Q: What does GGA-PBE give for ordered Cd<sub>0.5</sub>Hg<sub>0.5</sub>S(11-20) surface (R3m, No. 160) (6.3 Å thick film)?
A: The mean distance to the nearest neighbour is 2.510 Å, the distance between the film's outermost nuclei is 4.532 Å and the shortest distance between two atoms is 2.481 Å.

Q: What does LDA give for B<sub>2</sub>AsSb(11-20) surface (R3m, No. 160) (7.0 Å thick film)?
A: The mean distance to the nearest neighbour is 2.064 Å, the distance between the film's outermost nuclei is 5.958 Å and the shortest distance between two atoms is 2.005 Å.

Task: estimate the GGA-PBEsol result for Al<sub>3</sub>PAs<sub>2</sub>(100) surface (I-4m2, No. 119) (4.0 Å thick film).
Answer: mean distance to the nearest neighbour 2.357 Å, distance between the film's outermost nuclei 2.634 Å and shortest distance between two atoms 2.295 Å

Task: estimate the GGA-PBE result for the (010) surface plane of indium gallium nitride (InGa<sub>2</sub>N<sub>3</sub>) (Imm2, No. 44) (10.0 Å thick film).
Answer: mean distance to the nearest neighbour 1.963 Å, distance between the film's outermost nuclei 8.621 Å and shortest distance between two atoms 1.884 Å

Task: estimate the LDA result for a (0001) film of trisilicon tetranitride (~7 Å thick, outermost N replaced by As).
Answer: mean distance to the nearest neighbour 1.779 Å, height between the outermost atoms 8.223 Å and distance from a replaced site to the nearest atom of the rest of the film 2.788 Å

Task: estimate the GGA-PBE result for ordered CdS<sub>0.6</sub>Se<sub>0.4</sub>(11-20) surface (R3m, No. 160) (6.4 Å thick film).
Answer: mean distance to the nearest neighbour 2.539 Å, distance between the film's outermost nuclei 4.763 Å and shortest distance between two atoms 2.487 Å

Task: estimate the GGA-PBE result for B27 iron monoboride(001) surface (4.0 Å thick film).
Answer: mean distance to the nearest neighbour 1.872 Å, distance between the film's outermost nuclei 2.856 Å and shortest distance between two atoms 1.674 Å

Task: estimate the r²SCAN result for the (10-10) surface plane of Ag-In compound Ag<sub>3</sub>In (P-3m1, No. 164) (5.2 Å thick film).
Answer: mean distance to the nearest neighbour 2.820 Å, distance between the film's outermost nuclei 3.476 Å and shortest distance between two atoms 2.816 Å

Task: estimate the PBE+D3(BJ) result for a sheet of ordered InSe<sub>0.5</sub>S<sub>0.5</sub> (P-3m1, No. 164) (2L).
Answer: mean distance to the nearest neighbour 2.598 Å, height between the outermost atoms 13.44 Å and mean spacing of the layers 8.072 Å

Task: estimate the GGA-PBEsol result for a sheet of YScNb2Se12.
Answer: mean distance to the nearest neighbour 2.563 Å, height between the outermost atoms 6.641 Å, lattice constant a 7.097 Å, lattice constant b 10.48 Å, mean distance from Y to its 8 nearest neighbours 2.856 Å and mean distance from Sc to its 8 nearest neighbours 2.763 Å

Task: estimate the PBE+D3(BJ) result for a sheet of ZrSnS4 (P2/m) (4 layers).
Answer: mean distance to the nearest neighbour 2.556 Å, height between the outermost atoms 20.25 Å and mean spacing of the layers 5.766 Å

Task: estimate the LDA result for the (11-20) surface of In4NAs3 (R3m) (8.1 Å film).
Answer: mean distance to the nearest neighbour 2.406 Å, distance between the film's outermost nuclei 7.048 Å and shortest distance between two atoms 2.065 Å

Task: estimate the r²SCAN result for delafossite CuRhO<sub>2</sub>(11-20) surface (R-3m, No. 166) (9.2 Å thick film).
Answer: mean distance to the nearest neighbour 1.873 Å, distance between the film's outermost nuclei 7.573 Å and shortest distance between two atoms 1.809 Å

Q: What does GGA-PBE give for the (100) surface of PdNiSi2 (Pmn21) (6.8 Å film)?
A: The mean distance to the nearest neighbour is 2.303 Å, the distance between the film's outermost nuclei is 5.018 Å and the shortest distance between two atoms is 2.229 Å.

Task: estimate the PBE+D3(BJ) result for a sheet of titanium molybdenum vanadium telluride (TiMo<sub>2</sub>VTe<sub>8</sub>) (Pm, No. 6) (1 ML).
Answer: mean distance to the nearest neighbour 2.715 Å, height between the outermost atoms 10.60 Å, lattice constant a 3.400 Å and lattice constant b 6.439 Å

Q: What does GGA-PBEsol give for the (110) surface plane of Hf-W-Fe compound HfWFe<sub>2</sub> (P4/mmm, No. 123) (4.2 Å thick film) (remark: doubtful)?
A: The mean distance to the nearest neighbour is 2.393 Å, the distance between the film's outermost nuclei is 2.332 Å and the shortest distance between two atoms is 2.317 Å.

Task: estimate the GGA-PBEsol result for the (100) surface plane of Ir-Cu compound IrCu<sub>5</sub> (C2/m, No. 12) (12.5 Å thick film).
Answer: mean distance to the nearest neighbour 2.521 Å, distance between the film's outermost nuclei 10.46 Å and shortest distance between two atoms 2.494 Å

Task: estimate the GGA-PBE result for tin difluoride(001) surface (P4<sub>1</sub>2<sub>1</sub>2, No. 92) (10.6 Å thick film).
Answer: mean distance to the nearest neighbour 2.116 Å, distance between the film's outermost nuclei 8.329 Å and shortest distance between two atoms 2.078 Å

Task: estimate the PBE+D3(BJ) result for a sheet of indium tribromide (C2/m, No. 12) (1 ML).
Answer: mean distance to the nearest neighbour 2.712 Å, height between the outermost atoms 3.141 Å and lattice constant a 6.778 Å

Q: What does r²SCAN give for magnesium metavanadate(010) surface (C2/m, No. 12) (6.9 Å thick film)?
A: The mean distance to the nearest neighbour is 1.718 Å, the distance between the film's outermost nuclei is 5.844 Å and the shortest distance between two atoms is 1.632 Å.

Task: estimate the GGA-PBE result for the (11-20) surface plane of magnesium cadmium telluride (MgCd<sub>2</sub>Te<sub>3</sub>) (P3m1, No. 156) (4.6 Å thick film).
Answer: mean distance to the nearest neighbour 2.761 Å, distance between the film's outermost nuclei 2.847 Å and shortest distance between two atoms 2.738 Å

Task: estimate the GGA-PBE result for the (11-20) surface plane of magnesium zinc oxide (MgZn<sub>2</sub>O<sub>3</sub>) (P3m1, No. 156) (4.9 Å thick film).
Answer: mean distance to the nearest neighbour 1.905 Å, distance between the film's outermost nuclei 3.302 Å and shortest distance between two atoms 1.861 Å

Q: What does GGA-PBEsol give for the (001) surface of MgTaNbO6 (P-421m) (9.2 Å film)?
A: The mean distance to the nearest neighbour is 1.877 Å, the distance between the film's outermost nuclei is 8.427 Å and the shortest distance between two atoms is 1.845 Å.

Q: What does PBE+D3(BJ) give for a sheet of SiSSe (P3m1) (1 layer)?
A: The mean distance to the nearest neighbour is 2.376 Å, the height between the outermost atoms is 2.765 Å and the lattice constant a is 3.377 Å.